First-principles data

## monoclinic TaMg₂N₃ (C2/c)
optB88-vdW results
hole effective mass m_h* harmonically averaged over directions: 0.651 m0

## NaAlTe2 (C2)
DFT (LDA) results
hole effective mass m_h* harmonically averaged over directions: 1.044 m0

## orthorhombic Rb₆Fr₂TeSe₃ (Fmm2)
DFT-PBEsol results
hole effective mass m_h* harmonically averaged over directions: 1.697 m0
isotropic shear modulus μ (Hill approximation): 5.58 GPa
E_Hill: 14.78 GPa
maximum zone-centre phonon frequency ω_max of the modelled cell: 101.2 cm⁻¹
ΔH_mix relative to FrRb₃Te₂ (P4̄m2) and FrRb₃Se₂ (P4̄m2): 4.534 meV/atom
Poisson's ratio (Voigt–Reuss–Hill average): 0.324

## Ba3Ca3Sr2Ta4O18 (P-6)
SG4 results
remark: doubtful
hole effective mass m_h* harmonically averaged over directions: 4.321 m0